## YGa6 [P4/nbm]
r2SCAN results
unscreened Drude plasma energy: 4.58 eV
smallest eigenvalue of the unscreened plasma frequency tensor: 2.95 eV
energy of the lowest plasmon mode: 14.09 eV
Q$_{LSP}$ (−ε′/ε″) at 633 nm: 0.04
solar-weighted absorptance of an optically thick sample: 35 %
T$_{vis}$ of a 10 nm film: 12 %

## KInP$_2$S$_7$ [No. 5]
r2SCAN results
magnitude of the In quadrupole coupling constant: 44.9 MHz
highest In NQR frequency: 7.45 MHz
phosphorus electric field gradient (V$_{zz}$): 3.35 ×10²¹ V/m²
asymmetry parameter η of the P EFG tensor: 0.25

## NaCeO(PO$_4$) [No. 15]
HSE06 results
calculated minimum direct band gap: 4.02 eV
bandgap calculated with spin–orbit coupling (SOC): 3.90 eV
calculated smallest same-k valence-to-conduction gap with SOC: 3.90 eV

## Sc$_3$NiRu$_2$ [No. 65]
r2SCAN results
mean Bader effective charge Q$_B$ of Sc: 1.48 e
mean Bader effective charge Q$_B$ of Ni: -1.24 e
mean Bader effective charge Q$_B$ of Ru: -1.61 e

## AgCoF$_4$ [No. 12]
HSE06 results
maximum magnitude of the atomic-sphere moment μ(Co): 3.12 μ_B
maximum magnitude of the atomic-sphere moment μ(F): 0.18 μ_B

## Tl$_2$MgBr$_8$ [No. 15]
r2SCAN+rVV10 results
formation enthalpy: -0.84 eV atom⁻¹

## La6GeS5 [C2/m]
r2SCAN+rVV10 results
CIELAB lightness: 57
a* (CIELAB colour): 7
CIELAB b* (+ yellow, − blue): 6
C* (CIELAB color): 9

## Au$_7$Ga [No. 225]
r2SCAN results
gallium electric field gradient (V$_{zz}$): 0.00 ×10²¹ V/m²

## TaNb$_4$Sb$_4$ [No. 87]
r2SCAN results
nearest-neighbour Nb–Sb distance: 2.80 angstrom
nearest-neighbour Ta–Nb distance: 2.96 angstrom

## TaCo$_4$Al$_3$ [No. 139]
r2SCAN results
fractional change in magnetic moment per fractional change in volume: 1.55
bulk modulus −V(∂P/∂V): 197 GPa

## InRhTeO$_6$ [No. 163]
r2SCAN results
C$_{11}$: 337 GPa
C$_{12}$: 147 GPa
C$_{13}$: 121 GPa
C$_{33}$: 198 GPa
C$_{44}$: 84.6 GPa
C$_{15}$: -6.0 GPa

## AgMoO$_2$(AsO$_4$) [No. 19]
r2SCAN + spin-orbit coupling results
SOC-induced valence-band spin splitting: 22 meV
spin-splitting coefficient α$_{VB}$: 0.12 eV Å
CB spin splitting: 0.00 meV

## Cr$_2$Rh$_5$Ir [No. 38]
r2SCAN results
Cr-projected spin moment magnitude from a calculation with spin-orbit coupling: 2.48 μ_B

## FrGdMnSe$_3$ [No. 63]
r2SCAN+rVV10 results
mean Bader effective charge Q$_B$ of Fr: 0.81 e
mean Bader effective charge Q$_B$ of Gd: 1.85 e
mean Bader effective charge Q$_B$ of Mn: 1.03 e
mean Bader effective charge Q$_B$ of Se: -1.23 e

## Ru$_2$ZrGa [No. 123]
r2SCAN results
CIELAB lightness: 76
a* (CIELAB colour): 0.00
CIELAB b* (+ yellow, − blue): -2
C* (CIELAB color): 3

## Y2NiAuAl6 [P4mm]
r2SCAN results
average volume per atom: 18.6 Å³ per atom